Computed values

According to rev-vdW-DF2, the elementary step IrH(PF₃)₃* → IrH(PF₃)₂* + PF₃* on IrAl(110) with mixed Al/Ir termination (remark: this method missed its lab check; the barrier may be too low, as DFT didn't follow the whole path) has an activation barrier from the adsorbed reactant of 0.82 eV.
At the optB88-vdW//rev-vdW-DF2 level, the dissociation of adsorbed CH₃CC into adsorbed CH₂CC and H on Mo(321) (remark: the same calculation in rev-vdW-DF2 missed its lab check) shows an activation barrier from the adsorbed reactant of 0.52 eV.
At the optB88-vdW//rev-vdW-DF2 level, the dissociation of adsorbed CH₂C into adsorbed CHC and H on Ir(111) (remark: the same calculation in rev-vdW-DF2 missed its lab check) shows an activation barrier from the adsorbed reactant of 1.50 eV.
According to r2SCAN+rVV10//rev-vdW-DF2, CH₃NC(CH₃)(O)NCH₃* dissociation into CH₃NC(CH₃)O* and CH₃N* on Ru(101̄5) (remark: the same calculation in rev-vdW-DF2 missed its lab check) has an activation barrier from the adsorbed reactant of 0.61 eV.